Task: estimate the r²SCAN result for HfTiRh2 (Cmcm).
Answer: ⟨q$_{Bader}$⟩(Hf) 1.62 e, ⟨q$_{Bader}$⟩(Ti) 1.41 e and ⟨q$_{Bader}$⟩(Rh) -1.51 e

Q: What does r²SCAN give for Rb2MgBe2Se4 (C2/m)?
A: The ⟨q$_{Bader}$⟩(Rb) is 0.80 e, the ⟨q$_{Bader}$⟩(Mg) is 1.68 e, the ⟨q$_{Bader}$⟩(Be) is 1.64 e and the ⟨q$_{Bader}$⟩(Se) is -1.64 e.

Task: estimate the r²SCAN result for Y$_2$RuAuGa$_4$ (No. 38).
Answer: ⟨q$_{Bader}$⟩(Y) 1.69 e, ⟨q$_{Bader}$⟩(Ru) -1.19 e, ⟨q$_{Bader}$⟩(Au) -1.44 e and ⟨q$_{Bader}$⟩(Ga) -0.19 e

Task: estimate the r²SCAN result for Ca2CrH6 (Fm-3m).
Answer: ⟨q$_{Bader}$⟩(Ca) 1.48 e, ⟨q$_{Bader}$⟩(Cr) 0.86 e and ⟨q$_{Bader}$⟩(H) -0.64 e

Task: estimate the r2SCAN+rVV10 result for C$_7$H$_{10}$ClN$_3$O$_3$S (No. 2).
Answer: ⟨q$_{Bader}$⟩(C) 0.25 e, ⟨q$_{Bader}$⟩(H) 0.33 e, ⟨q$_{Bader}$⟩(O) -1.41 e, ⟨q$_{Bader}$⟩(N) -1.33 e, ⟨q$_{Bader}$⟩(S) 3.41 e and ⟨q$_{Bader}$⟩(Cl) -0.24 e

Q: What does r²SCAN give for La$_2$Rh$_2$O$_7$ (No. 227)?
A: The ⟨q$_{Bader}$⟩(La) is 2.16 e, the ⟨q$_{Bader}$⟩(Rh) is 1.64 e and the ⟨q$_{Bader}$⟩(O) is -1.09 e.

Q: What does r²SCAN give for TlScCr2O8 (P-3m1)?
A: The ⟨q$_{Bader}$⟩(Tl) is 0.92 e, the ⟨q$_{Bader}$⟩(Sc) is 2.19 e, the ⟨q$_{Bader}$⟩(Cr) is 2.22 e and the ⟨q$_{Bader}$⟩(O) is -0.94 e.

Task: estimate the r²SCAN result for HfTi4Mn (C2/m).
Answer: ⟨q$_{Bader}$⟩(Hf) 0.44 e, ⟨q$_{Bader}$⟩(Ti) 0.46 e and ⟨q$_{Bader}$⟩(Mn) -2.27 e

Q: What does r2SCAN+rVV10 give for Tl$_2$AuSbBr$_6$ (No. 1)?
A: The ⟨q$_{Bader}$⟩(Tl) is 0.71 e, the ⟨q$_{Bader}$⟩(Au) is 0.17 e, the ⟨q$_{Bader}$⟩(Sb) is 1.40 e and the ⟨q$_{Bader}$⟩(Br) is -0.50 e.

Task: estimate the r²SCAN result for La2IrO6 (P21/c).
Answer: ⟨q$_{Bader}$⟩(La) 2.22 e, ⟨q$_{Bader}$⟩(Ir) 2.20 e and ⟨q$_{Bader}$⟩(O) -1.11 e

Task: estimate the r²SCAN result for V2FeRuAs2 (Pm).
Answer: ⟨q$_{Bader}$⟩(V) 1.14 e, ⟨q$_{Bader}$⟩(Fe) -0.39 e, ⟨q$_{Bader}$⟩(Ru) -0.73 e and ⟨q$_{Bader}$⟩(As) -0.59 e

Q: What does r²SCAN give for ScMg4Zn5 (P4/mmm)?
A: The ⟨q$_{Bader}$⟩(Sc) is 1.37 e, the ⟨q$_{Bader}$⟩(Mg) is 1.54 e and the ⟨q$_{Bader}$⟩(Zn) is -1.50 e.

Q: What does r²SCAN give for Mg$_3$Ag$_5$Sn (No. 193)?
A: The ⟨q$_{Bader}$⟩(Mg) is 1.57 e, the ⟨q$_{Bader}$⟩(Ag) is -0.86 e and the ⟨q$_{Bader}$⟩(Sn) is -0.39 e.

Q: What does r²SCAN give for Co$_5$RhAl$_6$ (No. 65)?
A: The ⟨q$_{Bader}$⟩(Co) is -1.87 e, the ⟨q$_{Bader}$⟩(Rh) is -2.77 e and the ⟨q$_{Bader}$⟩(Al) is 2.02 e.

Q: What does r²SCAN give for TiNbN$_2$ (No. 123)?
A: The ⟨q$_{Bader}$⟩(Ti) is 1.76 e, the ⟨q$_{Bader}$⟩(Nb) is 1.94 e and the ⟨q$_{Bader}$⟩(N) is -1.85 e.

Task: estimate the r²SCAN result for K3GdV2O8 (P21/m).
Answer: ⟨q$_{Bader}$⟩(K) 0.86 e, ⟨q$_{Bader}$⟩(Gd) 2.24 e, ⟨q$_{Bader}$⟩(V) 2.22 e and ⟨q$_{Bader}$⟩(O) -1.16 e

Task: estimate the r²SCAN result for VIr (Cmmm).
Answer: ⟨q$_{Bader}$⟩(V) 1.20 e and ⟨q$_{Bader}$⟩(Ir) -1.20 e

Q: What does r²SCAN give for Pd$_2$ZrSn (No. 194)?
A: The ⟨q$_{Bader}$⟩(Pd) is -1.00 e, the ⟨q$_{Bader}$⟩(Zr) is 1.74 e and the ⟨q$_{Bader}$⟩(Sn) is 0.26 e.

Task: estimate the r²SCAN result for BaLaAl2Ge (Cmcm).
Answer: ⟨q$_{Bader}$⟩(Ba) 1.11 e, ⟨q$_{Bader}$⟩(La) 1.36 e, ⟨q$_{Bader}$⟩(Al) -0.17 e and ⟨q$_{Bader}$⟩(Ge) -2.12 e

Task: estimate the r²SCAN result for Pt3CuB (R-3m).
Answer: ⟨q$_{Bader}$⟩(Pt) -0.31 e, ⟨q$_{Bader}$⟩(Cu) 0.41 e and ⟨q$_{Bader}$⟩(B) 0.53 e

Task: estimate the r²SCAN result for LaIrZn$_{11}$ (No. 12).
Answer: ⟨q$_{Bader}$⟩(La) 1.43 e, ⟨q$_{Bader}$⟩(Ir) -1.25 e and ⟨q$_{Bader}$⟩(Zn) -0.02 e

Q: What does r2SCAN+rVV10 give for LaSnOSe$_2$ (No. 129)?
A: The ⟨q$_{Bader}$⟩(La) is 2.04 e, the ⟨q$_{Bader}$⟩(Sn) is 1.10 e, the ⟨q$_{Bader}$⟩(O) is -1.33 e and the ⟨q$_{Bader}$⟩(Se) is -0.90 e.

Task: estimate the r²SCAN result for TaMnP (Pnma).
Answer: ⟨q$_{Bader}$⟩(Ta) 1.21 e, ⟨q$_{Bader}$⟩(Mn) 0.34 e and ⟨q$_{Bader}$⟩(P) -1.55 e

Q: What does r2SCAN+U give for Ag2PuO4 (Cmmm)?
A: The ⟨q$_{Bader}$⟩(Ag) is 0.60 e, the ⟨q$_{Bader}$⟩(Pu) is 2.68 e and the ⟨q$_{Bader}$⟩(O) is -0.97 e.